Simulation summary

Formula, Space group, System, Theory, Remark, Result
TaWMo2Se8, Pmm2, "+1.12% shear, axes [100] and [001]", r2SCAN+rVV10, doubtful, density of states within about 0.4 eV of the Fermi level 0.256 states/eV per atom
Bi2Al2As3Cl3, -, 2D sheet, optB88-vdW, doubtful, ionization potential 5.63 eV